Q: What does r²SCAN with HSE06 band edges give for Co on β-Ga2O3(100) (remark: this method failed its lab check)?
A: The φ_Bn is 0.60 eV and the φ_Bp is 3.59 eV.

Task: estimate the HSE06 + spin-orbit coupling result for the AlGaSb (Al fraction 0.875)–In0.1875Al0.0625Ga0.75Sb heterointerface on Al0.1875Ga0.8125Sb(110).
Answer: E_c(In0.1875Al0.0625Ga0.75Sb) - E_c(Al0.875Ga0.125Sb) -0.459 eV, E_v(Al0.875Ga0.125Sb) - E_v(In0.1875Al0.0625Ga0.75Sb) -0.416 eV, calculated band gap of Al0.875Ga0.125Sb 1.401 eV and calculated band gap of In0.1875Al0.0625Ga0.75Sb 0.526 eV

Q: What does r²SCAN give for MoNi3 on GaN(10-10)?
A: The interfacial energy is 1.83 J m-2.

Q: What does r²SCAN+rVV10 give for a film of cubic CeO2(110) on cubic AlP(110)?
A: The ideal work of separation (W_sep) is 2.03 J m-2, the smallest cross-interface atomic separation is 1.78 angstrom and the interface dipole (ID) is -2.55 eV.

Q: What does r²SCAN+rVV10 give for a film of tetragonal MnF2(100) on orthorhombic ScAlN2(010) [wurtzite (10-10)]?
A: The ideal work of separation (W_sep) is 2.50 J m-2, the smallest cross-interface atomic separation is 2.06 angstrom and the interface dipole (ID) is 2.27 eV.

Q: What does r²SCAN+rVV10 give for a film of cubic TiC(100) on rhombohedral KYS2(10-11) (remark: this method failed a lab check: work of separation)?
A: The ideal work of separation (W_sep) is 0.31 J m-2.

Q: What does r²SCAN+rVV10 give for a film of trigonal BaMg2Bi2(0001) on cubic SrCl2(111)?
A: The ideal work of separation (W_sep) is 0.67 J m-2, the smallest cross-interface atomic separation is 2.45 angstrom and the interface dipole (ID) is 0.36 eV.

Q: What does r²SCAN+rVV10 give for the cubic CuI(110)/tetragonal AgInSe2(110) interface (remark: not checked against measurements)?
A: The E_v(CuI) - E_v(AgInSe2) is 0.76 eV and the E_c(CuI) - E_c(AgInSe2) is 1.95 eV.

Task: estimate the r²SCAN+rVV10 with HSE06 band edges result for Pmc21 AlGaN2(100) [wurtzite (11-20)] on Cm ScAl3N4(010) [wurtzite (11-20)].
Answer: E_v(AlGaN2) - E_v(ScAl3N4) 0.26 eV and E_c(AlGaN2) - E_c(ScAl3N4) -0.39 eV

Task: estimate the r²SCAN with HSE06 band edges result for the amorphous HfO2–crystalline Ta3WN4 interface, with 4.5 interfacial O atoms per nm² (remark: a learned potential made the glass; doubtful).
Answer: φ_Bp 2.77 eV

Q: What does r²SCAN give for the amorphous ZrO2–crystalline Ti3Ru interface (remark: a learned potential made the glass)?
A: The vacuum WF of the gate electrode with the dielectric removed is 3.911 eV and the work of separation W_sep without relaxation is 4.777 J m-2.

Q: What does r²SCAN+rVV10 give for a film of triclinic HfZrO4(101) on tetragonal TiAl(001), which rearranged (remark: this method missed its lab check)?
A: The out-of-plane high-frequency dielectric constant of the film is 4.58.

Q: What does r²SCAN+rVV10 with dielectric-dependent hybrid r²SCAN band edges give for the tetragonal ZnSnAs2(110)/tetragonal ZnSnP2(110) interface (remark: not checked against measurements)?
A: The E_v(ZnSnAs2) - E_v(ZnSnP2) is 0.45 eV and the E_c(ZnSnAs2) - E_c(ZnSnP2) is -0.71 eV.

Task: estimate the r²SCAN result for La on amorphous Al2O3 (remark: a learned potential made the glass; this method failed a lab check: effective work function on HfO₂).
Answer: eWF 3.468 eV

Task: estimate the r²SCAN+rVV10 result for a film of tetragonal Ba4As2O(001) on hexagonal AlN(11-20).
Answer: ideal work of separation (W_sep) 1.03 J m-2, smallest cross-interface atomic separation 2.61 angstrom and interface dipole (ID) -0.64 eV

Task: estimate the r²SCAN+rVV10 result for Ag(111) on LaScO3(001) (orthorhombic perovskite structure) (remark: this method failed a lab check: a work of adhesion's change between two substrates).
Answer: separation work 0.83 J m-2, effective work of adhesion min(W_sep, 2γ_metal) 0.83 J m-2 and angle of contact 109 deg

Task: estimate the dielectric-dependent PBE0 result for amorphous Ga0.7Y0.3O1.5 on GaN (remark: a learned potential made the glass).
Answer: calculated energy gap of the insulator 5.210 eV

Task: estimate the r²SCAN+rVV10 with HSE06 band edges result for Pm-3m CuAu3(111) on R-3m MgB9N(0001) (remark: this method failed a lab check: a barrier's change between two metals on one substrate).
Answer: φ_Bn 1.43 eV and φ_Bp 0.92 eV

Task: estimate the r²SCAN+rVV10 result for Ni(001) on MgSiN2(100) (β-NaFeO2 structure) (remark: this method failed its lab check).
Answer: separation work 2.65 J m-2, effective work of adhesion min(W_sep, 2γ_metal) 2.65 J m-2 and angle of contact 95 deg

Task: estimate the r²SCAN+rVV10 result for a film of TiSi2(111) (Fddd) on monoclinic SrNb2O6(011).
Answer: smallest cross-interface atomic separation 1.70 angstrom and interface dipole (ID) 2.21 eV

Q: What does r²SCAN+rVV10 give for an Au(001) coating on matlockite-structured LaOBr(001) (remark: this method failed a lab check: a work of adhesion's change between two substrates)?
A: The separation work is 0.43 J m-2, the effective work of adhesion min(W_sep, 2γ_metal) is 0.43 J m-2 and the angle of contact is 134 deg.

Task: estimate the r²SCAN+rVV10 with HSE06 band edges result for the orthorhombic ScAlN2(010) [wurtzite (10-10)]/cubic MnS(100) interface.
Answer: E_v(ScAlN2) - E_v(MnS) -0.50 eV and E_c(ScAlN2) - E_c(MnS) 0.89 eV

Task: estimate the r²SCAN+rVV10 result for a Rh(001) coating on orthorhombic perovskite-structured LaScO3(100).
Answer: equilibrium interfacial distance d_0 1.59 angstrom

Task: estimate the r²SCAN+rVV10 with HSE06 band edges result for a Sn(100) coating on Ga2O3(100) (β-gallia type).
Answer: φ_Bn 0.49 eV